Calculated properties

Task: estimate the optB88-vdW//rev-vdW-DF2 result for scission of surface-bound COOH into surface-bound CO and OH on the Al/Sc termination of Al₃Sc(111) (remark: the same calculation in rev-vdW-DF2 missed its lab check).
Answer: energy barrier for the surface reaction from the adsorbed initial state 0.47 eV

Q: What does optB88-vdW//rev-vdW-DF2 give for scission of surface-bound CH₃C(CH)CH into surface-bound CH₃CCH and CH on the Al/Rh termination of RhAl(110) (remark: the same calculation in rev-vdW-DF2 missed its lab check; the saddle has no imaginary mode on a rigid slab; the barrier may be too low, as DFT didn't follow the whole path)?
A: The energy barrier for the surface reaction from the adsorbed initial state is 1.18 eV.

Q: What does scalar-relativistic r2SCAN give for an isolated neutral Kr–Ag atom pair (minimum-energy electronic state among those found)?
A: The highest occupied orbital eigenvalue εH at 0.3 Å is -2.17 eV, the highest occupied orbital eigenvalue εH at 0.35 Å is -2.33 eV, the highest occupied orbital eigenvalue εH at 0.4 Å is -2.37 eV, the highest occupied orbital eigenvalue εH at 0.45 Å is -2.83 eV, the highest occupied orbital eigenvalue εH at 0.5 Å is -2.63 eV and the highest occupied orbital eigenvalue εH at 0.6 Å is -2.90 eV.

Task: estimate the optB88-vdW//r2SCAN+rVV10 result for the reaction N-H* + MoO2Cl2 → N-MoO2Cl* + HCl at a full inhibitor layer of hexafluoroacetylacetone (enol) (bound by Hhfac + NH2* → C5HO2F6* + NH3; 1.7 per nm²), less one molecule per cell, on amorphous Si3N4 with 4.3 NH2 and 4.3 NH per nm² (1.16 nm² cell) (remark: not checked against measurements; from a constrained structure, not a true saddle; its edge-sharing tetrahedra may be unusually reactive; one patch of a glass that a learned potential made; the slab has a lower form).
Answer: apparent barrier (transition state vs. separated reactants) -0.17 eV and energy barrier with respect to the adsorbed state 1.04 eV

Q: What does ωB97M-V//r2SCAN+rVV10 give for SnCl4 adsorbed on a-Si₂N₂O with mixed termination (1.7 NH₂ + 3.4 OH + 3.4 NH per nm²) (slab cell with a surface area of 1.18 nm²) (remark: not checked against measurements; one patch of a glass that a learned potential made; the slab has a lower form)?
A: The energy change on adsorption of the intact molecule (negative if bound) is -1.32 eV.

Task: estimate the HSE06 on r2SCAN geometries result for an O atom (bonded to 3 In and 1 Ga; 2.97 Å from the defect) at an O vacancy (charge 0; the missing O was bonded to 2 In, 1 Ga and 1 Zn; nearest metals Ga at 1.6 Å, In at 1.9 Å, Zn at 2.0 Å, In at 2.3 Å and In at 3.6 Å) in amorphous InGaZnO4 (cooled at 270 K/ps) (remark: such values missed their lab check; a learned potential made the glass).
Answer: NQCC C_Q for ¹⁷O 2.18 MHz

Task: estimate the LAK on r2SCAN geometries result for an O atom (bonded to 2 In and 2 Zn; 3.37 Å from the defect) (the higher in coupling of 2 such) at an O vacancy holding one H (charge +1; as H on metal; the missing O was bonded to 3 In; nearest metals In at 2.1 Å, In at 2.2 Å, In at 2.6 Å, Zn at 3.3 Å and Zn at 3.5 Å) in a-InGaZnO (In:Ga:Zn = 3:1:2) (remark: such values missed their lab check; a learned potential made the glass; the sign means little, as η is near 1).
Answer: NQCC C_Q for ¹⁷O 2.22 MHz

Q: What does r2SCAN+rVV10//rev-vdW-DF2 give for Mo8P5 (Pm) (remark: not checked against measurements)?
A: The ΔGf(200 °C) in the harmonic approximation, relative to solid Mo and black P is -0.522 eV atom⁻¹, the ΔGf(300 °C) in the harmonic approximation, relative to solid Mo and black P is -0.520 eV atom⁻¹ and the ΔGf(400 °C) in the harmonic approximation, relative to solid Mo and black P is -0.518 eV atom⁻¹.

Q: What does rev-vdW-DF2 give for AlF₂/W(110)?
A: The nearest surface W distance from adsorbate Al is 2.61 angstrom, the nearest surface W distance from adsorbate F is 2.22 angstrom and the longest Al-F bond length in the adsorbate is 1.77 angstrom.

Q: What does HSE06 ΔSCF on r2SCAN+rVV10 geometries give for a Zr atom (in C8H25N4Zr; bonded to 4 N, and to 2 O of the surface) of reacted Zr(NMe2)4 (turned into C8H25N4Zr (with H from the slab, on Hf and O)) on amorphous HfO₂ with 6.7 OH groups/nm² (0.84 nm⁻² coverage) (remark: its lab check passed, but had no case like this; one small patch, and a learned potential made the glass; its calibration, in a metal, may not carry over; other products may be lower; less sure for a transition metal in a compound)?
A: The Zr 3d5/2 XPS binding energy referred to the vacuum level of the surface before adsorption and calibrated to a single measured peak is 185.91 eV.

Task: estimate the r2SCAN+rVV10 result for one Co atom on free-standing pristine graphene, at 2% biaxial tension (remark: this method missed its lab check).
Answer: depth of the deepest binding site below the free-atom energy (positive if bound) 0.98 eV, ETS − E_free atom for penetration through the sheet 5.65 eV, energy change on moving one Co atom from the bulk to its most stable site 3.92 eV and energy change on moving one Co atom from the bulk to the transition state for crossing the sheet 10.54 eV

Task: estimate the r²SCAN result for a Zn atom (bonded to 5 O; 3.49 Å from the defect) at an O vacancy (charge 0; the missing O was bonded to 3 In and 1 Zn; nearest metals Zn at 1.7 Å, In at 1.8 Å, In at 2.2 Å, In at 2.6 Å and Zn at 3.5 Å) in a-InGaZnO (In:Ga:Zn = 2:1:1) (remark: not checked against measurements; a learned potential made the glass; with the core hole its sign may differ).
Answer: Zn 1s binding energy shift without final-state effects, relative to the Zn average in the defect-free film -0.21 eV and Zn 1s binding energy shift in the initial-state approximation, relative to the same atom without the defect 0.00 eV

Q: What does r2SCAN+rVV10 give for (2,4-dimethylpentadienyl)(ethylcyclopentadienyl)ruthenium adsorbed on α-cristobalite SiO2(101) with 2.4 OSiMe3 and 2.4 OH per nm² (coverage 0.61 × 10¹⁴ cm⁻², molecular state) (remark: not checked against measurements; distant slab atoms move, so it may depend on the cell's size; one of several forms of this termination)?
A: The adsorption energy, negative when adsorption is favourable is -0.59 eV.

Task: estimate the optB88-vdW//r2SCAN+rVV10 result for the reaction Mo(cht)(CO)3 → Mo(cht)(CO)2* + CO* (Mo(cht)(CO)3 = tricarbonyl(cycloheptatriene)molybdenum) at a full inhibitor layer of pyridine (bound by pyridine → C5H4N* + ½ H2; 4.6 per nm²) on pristine Mo(110) (slab cell with a surface area of 1.54 nm²) (remark: not checked against measurements; a spectator ligand has slipped on or left its metal; from a constrained structure, not a true saddle; the inhibitors move aside, over an unknown barrier; the top may be a constrained point on the way into the layer).
Answer: apparent barrier (transition state vs. separated reactants) 2.73 eV and increase in TS energy caused by the inhibitor, relative to the uninhibited surface, each at its best site 7.38 eV

Task: estimate the HISS result for O vacancy with added N near the amorphous Al₂O₃/amorphous InGaZnO₄ interface (distance from interface 1 into the amorphous Al₂O₃: 2.0 Å) (remark: one site in one model; a lower structure may be missing; includes a wider rearrangement of the stack; not checked against measurements).
Answer: nitrogen binding energy (positive when bound, relative to the free atom) for a charge-conserving reaction at q = +2 2.59 eV, N binding energy with EF at the valence band edge of a-InGaZnO₄ (free-atom reference, positive = bound) 4.61 eV, E_bind of N (isolated-atom reference, positive = stable against loss of the atom), EF at mid-gap of amorphous InGaZnO₄ 2.83 eV and binding energy of N relative to a free N atom (positive if bound), Fermi level at the CBM of amorphous InGaZnO₄ 6.27 eV

Q: What does rev-vdW-DF2 give for S in place of one Al atom in the top plane of the Al/Co-terminated CoAl(110) surface (remark: this method missed its lab check on pure metals)?
A: The formation energy of substitutional S on the Al site relative to H₂S(g) − H₂(g) and Al(s) is 0.10 eV and the ΔE_seg (this site minus the equivalent site at 4.1 Å depth) is -2.07 eV.